One impact of a neutral 56 eV Ar atom on graphite(0001) (incident along the normal, aimed at a point 0.1 Å from the middle of the widest gap between the top atoms, on a line that passes 1.32 Å from C at the top and 1.36 Å from C at the top, slab at 0 K, depths below the host's highest atom, negative above it) was studied in r2SCAN molecular dynamics (remark: the total energy wasn't well conserved; one trajectory, not a mean), where its kinetic energy of the projectile at t = 37.3 fs equals 0.57 eV, its kinetic energy of the projectile at t = 78.1 fs equals 2.10 eV, its kinetic energy of the projectile at t = 105.5 fs equals 6.78 eV, its kinetic energy of the projectile at t = 116.1 fs equals 7.22 eV, its kinetic energy of the projectile at t = 127 fs equals 7.50 eV and its kinetic energy of the projectile at t = 148.8 fs equals 7.66 eV.